r²SCAN+U predicts that trigonal FeTiIrO6 (P-31c) has an EFG Vzz (O) of 7.76 ×10²¹ V/m², an asymmetry parameter of the electric field gradient at O of 0.48, a magnitude of the O quadrupole coupling constant of 4.80 MHz and a highest zero-field quadrupole resonance frequency of the O nuclei of 1.38 MHz.
r²SCAN shifted to the HSE06 gap predicts that tetragonal CaMgF4 (P4/nbm) has an E_onset (direct absorption, α = 1/μm) of 9.35 eV, a theoretical energy difference ΔE (absorption onset minus band gap) of 0.02 eV, an E_onset (direct absorption, α = 10/μm) of 9.97 eV, a linear absorption coefficient (direct transitions, 589 nm) of 0.00 per μm and a maximum theoretical PV efficiency for a 0.5-micrometer-thick absorber (direct absorption only) of 0.0 %.
r²SCAN predicts that monoclinic ScTaPt4 (C2/m) has a resistivity–mean free path product along the worst axis of 23.9 ×10⁻¹⁶ Ω m².
r²SCAN gives cubic K4CuPu3O12 (Im-3m) an atomic volume of 14.8 Å³/atom.
r²SCAN gives Ni4RhPt5 (P4/mmm) a Drude plasma frequency of 6.44 eV, a square root of the mean-square Fermi velocity of 4.62 ×10⁵ m/s, an electrical resistivity times electron MFP of 6.62 ×10⁻¹⁶ Ω m², a lowest Drude plasma frequency of 5.51 eV, an ωp,max of 6.86 eV and a resistivity scaling figure of merit ρλ for the best axis of 5.78 ×10⁻¹⁶ Ω m².
r²SCAN+U gives monoclinic Ca5CoO6 (C2/m) a conduction-band effective mass of 5.00 m0.
r²SCAN gives rhombohedral Sc2(SeO3)3·3H2O (R3c) a theoretical VBM–CBM gap of 5.07 eV.
r²SCAN predicts that monoclinic Ca3SiO4Cl2 (P2_1/c) has an effective electron mass in the b direction of 0.50 m0, an electron mass 5° off the c-axis of 0.69 m0 and an electron effective mass m* along a direction tilted 5° from the reciprocal axis a* of 0.78 m0.
r²SCAN+rVV10 gives monoclinic HgC4N2H4Br2 (C2/m) an in-plane electron effective mass of 2.6 m0, a density of states effective mass for electrons of 1.8 m0, an effective density of states in the conduction band at 300 K of 6.1e+19 per cm³, an E_CB2 − E_CB1 of 0.76 eV, an effective mass of holes of 1.3 m0 and an in-plane hole effective mass of 0.91 m0.
r²SCAN predicts that cubic K3CeF8 (Pm-3m) has an electronic density of states at the Fermi level N(EF) of 0.81 per eV per atom.
r²SCAN gives monoclinic KVTeO5 (P2_1/c) a Te 5p orbital occupancy per atom of 1.8, a Te 5p-band center vs. VBM (occupied states) of -4.14 eV, an O 2p orbital occupancy per atom of 4.9 and an O 2p-band center vs. VBM (occupied states) of -2.19 eV.
r²SCAN predicts that hexagonal Zr2Mo3Ir (P6_3/mmc) has an ε′(633 nm) of -0.38 and an ε2 at 633 nm of 31.
r²SCAN gives Ba2Pd6InAl (C2/m) a formation energy per atom of -0.63 eV atom⁻¹.
r²SCAN+rVV10 shifted to the HSE06 gap predicts that rhombohedral Na2SrPbBr6 (R3) has a static refractive index n(0) of 1.85, a high-frequency relative permittivity of 3.44, a refractive index at 589 nm of 1.91, a birefringence in the long-wavelength limit of 0.019, a 589 nm birefringence of 0.021 and a constringence of 22.
r²SCAN predicts that monoclinic IrPt6Zn (C2/m) has a 5d-projected local density of states at the Fermi level per eV per iridium atom of 1.90, a 5d-projected local density of states at the Fermi level per eV per platinum atom of 1.17 and a 3d-projected local density of states at the Fermi level per eV per zinc atom of 0.016.
r²SCAN+rVV10 gives triclinic AgNbS3 (P-1) an elastic constant C44 of 17.0 GPa, an elastic constant C55 of 17.6 GPa, an elastic constant C66 of 5.8 GPa, an elastic constant C14 of 8.0 GPa, an elastic constant C15 of 0.7 GPa and an elastic constant C16 of -1.0 GPa.
r²SCAN+U gives triclinic Ca3V2Si3O12 (P-1) a mean Ca Bader volume of 11.1 Å3, a mean V Bader volume of 7.9 Å3, a mean Si Bader volume of 2.9 Å3 and a mean O Bader volume of 13.5 Å3.
r²SCAN gives MnCoB (Pmma) a d(log moment)/d(log volume) of 0.70 and a bulk modulus under hydrostatic loading of 233 GPa.
r²SCAN+rVV10 predicts that rhombohedral (CH6N3)(BF4) (R3m) has a conduction-band effective mass of 2.60 m0.
r²SCAN+rVV10 gives monoclinic Bi3PSe3 (P2_1/m) an in-plane electron effective mass of 0.26 m0, a density of states effective mass for electrons of 1.2 m0, an effective density of states in the conduction band at 300 K of 3.4e+19 per cm³, an E_CB2 − E_CB1 of 0.02 eV, an effective mass of holes of 0.36 m0 and an in-plane hole effective mass of 0.28 m0.
r²SCAN+rVV10 gives orthorhombic KCuZrTe2Se (Cmcm) a K 3p orbital occupancy per atom of 6.0, a band center ε_3p − EF of occupied K states of -14.65 eV, a Cu 3d orbital occupancy per atom of 9.7, a band center ε_3d − EF of occupied Cu states of -2.76 eV, a Zr 4d orbital occupancy per atom of 2.8 and a band center ε_4d − EF of occupied Zr states of -3.30 eV.
r²SCAN+U gives orthorhombic NaNpO2(OH)2 (P2_12_12_1) a theoretical direct band gap of 2.63 eV and a theoretical band gap with SOC of 2.43 eV.
r²SCAN predicts that orthorhombic CeOs2B2 (Fddd) has a Drude plasma frequency of 2.47 eV, a square root of the mean-square Fermi velocity of 1.91 ×10⁵ m/s, an electrical resistivity times electron MFP of 21.6 ×10⁻¹⁶ Ω m², a lowest Drude plasma frequency of 1.90 eV, an ωp,max of 3.02 eV and a resistivity scaling figure of merit ρλ for the best axis of 17.6 ×10⁻¹⁶ Ω m².
r²SCAN+rVV10 gives rhombohedral K3Ce3NpS8 (R-3m) a magnetic moment per atom of 0.40 μB per atom.